| Crystal | Symmetry | Theory | Result |
|---|---|---|---|
| Y3Ni7Si2 | R-3m | r²SCAN | interband part of Im ε(ω) at a photon energy of 3 eV 11; interband part of Im ε(ω) at a photon energy of 5 eV 7.5 |
| Sc6MgAg5 | Immm | r²SCAN | interband part of Im ε(ω) at a photon energy of 3 eV 8.2; interband part of Im ε(ω) at a photon energy of 5 eV 5.7 |
| BaPtBi | Imma | r²SCAN+rVV10 | interband part of Im ε(ω) at a photon energy of 0.5 eV 17; interband part of Im ε(ω) at a photon energy of 0.75 eV 15; interband part of Im ε(ω) at a photon energy of 1 eV 16; interband part of Im ε(ω) at a photon energy of 1.25 eV 15; interband part of Im ε(ω) at a photon energy of 1.5 eV 9.7; interband part of Im ε(ω) at a photon energy of 2 eV 11 |
| LaZnGaAl2 | I-4m2 | r²SCAN | interband part of Im ε(ω) at a photon energy of 3 eV 18; interband part of Im ε(ω) at a photon energy of 5 eV 6.8 |
| La8RuCu2 | C2/m | r²SCAN | interband part of Im ε(ω) at a photon energy of 0.5 eV 96; interband part of Im ε(ω) at a photon energy of 0.75 eV 65; interband part of Im ε(ω) at a photon energy of 1 eV 52; interband part of Im ε(ω) at a photon energy of 1.25 eV 42; interband part of Im ε(ω) at a photon energy of 1.5 eV 32; interband part of Im ε(ω) at a photon energy of 2 eV 22 |
| Th3AuC | Cmcm | r²SCAN | interband part of Im ε(ω) at a photon energy of 0.5 eV 82; interband part of Im ε(ω) at a photon energy of 0.75 eV 56; interband part of Im ε(ω) at a photon energy of 1 eV 46; interband part of Im ε(ω) at a photon energy of 1.25 eV 40; interband part of Im ε(ω) at a photon energy of 1.5 eV 33; interband part of Im ε(ω) at a photon energy of 2 eV 20 |
| Ni5ZnGa2 | Cmmm | r²SCAN | interband part of Im ε(ω) at a photon energy of 0.5 eV 67; interband part of Im ε(ω) at a photon energy of 0.75 eV 85; interband part of Im ε(ω) at a photon energy of 1 eV 65; interband part of Im ε(ω) at a photon energy of 1.25 eV 49; interband part of Im ε(ω) at a photon energy of 1.5 eV 36; interband part of Im ε(ω) at a photon energy of 2 eV 17 |
| Ta4NbSn2 | R-3m | r²SCAN | interband part of Im ε(ω) at a photon energy of 3 eV 19; interband part of Im ε(ω) at a photon energy of 5 eV 14 |
| Li2MgRhO4 | P2/m | r²SCAN | interband part of Im ε(ω) at a photon energy of 0.5 eV 6.7; interband part of Im ε(ω) at a photon energy of 0.75 eV 1.2; interband part of Im ε(ω) at a photon energy of 1 eV 0.35; interband part of Im ε(ω) at a photon energy of 1.25 eV 0.48; interband part of Im ε(ω) at a photon energy of 1.5 eV 1.7; interband part of Im ε(ω) at a photon energy of 2 eV 2.4 |
| Ta3W2Mo3 | Pmmm | r²SCAN | interband part of Im ε(ω) at a photon energy of 0.5 eV 57; interband part of Im ε(ω) at a photon energy of 0.75 eV 33; interband part of Im ε(ω) at a photon energy of 1 eV 27; interband part of Im ε(ω) at a photon energy of 1.25 eV 30; interband part of Im ε(ω) at a photon energy of 1.5 eV 32; interband part of Im ε(ω) at a photon energy of 2 eV 20 |
| TiNbMn2 | P4/mmm | r²SCAN | interband part of Im ε(ω) at a photon energy of 3 eV 31; interband part of Im ε(ω) at a photon energy of 5 eV 14 |
| ZnIn2Ga8 | P4/mmm | r²SCAN | interband part of Im ε(ω) at a photon energy of 3 eV 7.5; interband part of Im ε(ω) at a photon energy of 5 eV 1.9 |